DFT results

α-alumina in R-3c, #167, Ge on the Al site neighboring Zr on the Al site, charge +1, spin 1/2, about C3 symmetry, nucleus: O with 1 Ge at 1.82 Å and 3 Al at 1.88 to 2.06 Å, 1.82 Å from the atom with the most spin, mean of 3 alike
functional: r2SCAN on HSE06 geometries
remark: this charge is never the stable one
nuclear quadrupole coupling constant of ¹⁷O: -3.95 MHz
integrated spin magnetization in the atom's Voronoi volume: 0.051 electrons

rutile tin dioxide, Ag on the Sn site, charge 0, spin 1/2, about C2h symmetry, nucleus: O with 2 Sn at 2.02 Å and 1 Ag at 2.17 Å, 2.17 Å from the atom with the most spin, mean of 2 alike
functional: r2SCAN on HSE06 geometries
nuclear quadrupole coupling constant of ¹⁷O: 7.55 MHz
integrated spin magnetization in the atom's Voronoi volume: 0.228 electrons

HfO2 in Pca21, Si on Hf's site next to Zr on Hf's site, charge -1, spin 1/2, about C1 symmetry, nucleus: O with 1 Zr at 2.08 Å and 2 Hf at 2.08 to 2.19 Å, 2.56 Å from the atom with the most spin
functional: r2SCAN on HSE06 geometries
remark: the electron may be partly the host's own
nuclear quadrupole coupling constant of ¹⁷O: 1.36 MHz
integrated spin magnetization in the atom's Voronoi volume: 0.032 electrons

ordered Hf0.5Zr0.5O2 in Pc, #7, Al on the Hf site neighboring Y on the Zr site, polar orthorhombic phase, Hf and Zr in alternate (001) planes, charge -1, spin 1/2, about C1 symmetry, nucleus: O with 2 Hf at 2.02 to 2.22 Å and 1 Zr at 2.18 Å, 2.59 Å from the atom with the most spin
functional: r2SCAN on HSE06 geometries
remark: this charge is never the stable one
nuclear quadrupole coupling constant of ¹⁷O: 1.64 MHz
integrated spin magnetization in the atom's Voronoi volume: 0.089 electrons

α-quartz silica, Ge on the Si site neighboring Mg on the Si site, charge -1, spin 1/2, about C1 symmetry, nucleus: O with 1 Si at 1.61 Å and 1 Ge at 1.74 Å, 2.86 Å from the atom with the most spin
functional: r2SCAN on HSE06 geometries
remark: HSE06, which gave the structure, may spread the hole too far
nuclear quadrupole coupling constant of ¹⁷O: -6.39 MHz
integrated spin magnetization in the atom's Voronoi volume: 0.026 electrons

tetragonal SrTiO3 in I4/mcm, Tc on Ti's site, charge 0, spin 3/2, about C1 symmetry, nucleus: O with 2 Ti at 1.88 to 2.04 Å and 2 Sr at 2.66 to 2.70 Å, 4.4 Å from the atom with the most spin
functional: r2SCAN on HSE06 geometries
remark: some of the distortion may be the host's own
nuclear quadrupole coupling constant of ¹⁷O: -0.81 MHz
integrated spin magnetization in the atom's Voronoi volume: 0.006 electrons

m-zirconia, Hf on the Zr site neighboring N on the O site, charge 0, spin 1/2, on the O site with 3 Zr at a mean 2.09 Å, about C1 symmetry, nucleus: O with 3 Zr at 2.04 to 2.17 Å, 2.79 Å from the atom with the most spin
functional: DD-PBE0 on HSE06 geometries
remark: this charge is never the stable one; the sign means little, as η is near 1
nuclear quadrupole coupling constant of ¹⁷O: -0.80 MHz

bixbyite indium oxide, Te on the O site, charge +1, spin 1/2, about C1 symmetry, nucleus: O with 4 In at 2.14 to 2.28 Å, 3.36 Å from the atom with the most spin
functional: r2SCAN on HSE06 geometries
remark: this charge is never the stable one
nuclear quadrupole coupling constant of ¹⁷O: -2.01 MHz
integrated spin magnetization in the atom's Voronoi volume: 0.061 electrons

beta-gallium oxide, Ag on the Ga site, charge 0, spin 1, on the Ga site with 6 O at a mean 2.00 Å, about Cs symmetry, nucleus: O with 2 Ga at 1.83 to 1.93 Å and 1 Ag at 2.11 Å, 2.11 Å from the atom with the most spin, mean of 2 alike
functional: r2SCAN on HSE06 geometries
nuclear quadrupole coupling constant of ¹⁷O: 5.83 MHz
integrated spin magnetization in the atom's Voronoi volume: 0.224 electrons

hexagonal germanium dioxide, F on the O site neighboring F on the O site, charge -1, spin 1/2, about C1 symmetry, nucleus: O with 2 Ge at 1.72 to 1.81 Å, 3.96 Å from the atom with the most spin
functional: r2SCAN on HSE06 geometries
remark: this charge is never the stable one
nuclear quadrupole coupling constant of ¹⁷O: -7.41 MHz
integrated spin magnetization in the atom's Voronoi volume: 0.062 electrons

HfSiO4 in I41/amd, Al on Si's site next to Ti on Hf's site, charge +1, spin 1, about C1 symmetry, nucleus: O with 1 Si at 1.65 Å, 1 Hf at 2.18 Å and 1 Ti at 2.29 Å, 4.03 Å from the atom with the most spin
functional: DD-PBE0 on HSE06 geometries
remark: the sign means little, as η is near 1
nuclear quadrupole coupling constant of ¹⁷O: 3.99 MHz

rutile titanium dioxide in P42/mnm, #136, Ir on the Ti site, charge +1, spin 1, about D2h symmetry, nucleus: O with 3 Ti at 1.88 to 1.99 Å, 5.39 Å from the atom with the most spin, mean of 4 alike
functional: PBEsol on HSE06 geometries
remark: the sign means little, as η is near 1
nuclear quadrupole coupling constant of ¹⁷O: 1.09 MHz

magnesium oxide (MgO) in Fm-3m, #225, Na on the Mg site neighboring an O monovacancy, charge 0, spin 1/2, about C4v symmetry, nucleus: O with 6 Mg at 2.09 to 2.14 Å, 3.67 Å from the atom with the most spin, mean of 4 alike
functional: DD-PBE0 on HSE06 geometries
remark: the sign means little, as η is near 1
nuclear quadrupole coupling constant of ¹⁷O: -0.56 MHz

zirconium silicate (ZrSiO4) in I41/amd, #141, Y on the Zr site neighboring an O monovacancy, charge 0, spin 1/2, about Cs symmetry, nucleus: O with 1 Si at 1.61 Å and 2 Zr at 2.15 to 2.30 Å, 1.61 Å from the atom with the most spin, mean of 2 alike
functional: r2SCAN on HSE06 geometries
remark: this charge is never the stable one
nuclear quadrupole coupling constant of ¹⁷O: -2.86 MHz
integrated spin magnetization in the atom's Voronoi volume: 0.057 electrons

hexagonal La2O3 in P-3m1, Hf on La's site next to a vacancy of La, charge +1, spin 1/2, about C1 symmetry, nucleus: O with 1 O at 1.33 Å and 5 La at 2.75 to 2.95 Å, 1.33 Å from the atom with the most spin
functional: PBEsol on HSE06 geometries
remark: a lower, rearranged state exists; the sign means little, as η is near 1
nuclear quadrupole coupling constant of ¹⁷O: -12.9 MHz

cubic Y2O3 in Ia-3, interstitial O next to interstitial O, charge +1, spin 1/2, about C1 symmetry, nucleus: O with 1 O at 1.32 Å and 3 Y at 2.33 to 2.64 Å, 1.32 Å from the atom with the most spin
functional: r2SCAN on HSE06 geometries
nuclear quadrupole coupling constant of ¹⁷O: -15.1 MHz
integrated spin magnetization in the atom's Voronoi volume: 0.345 electrons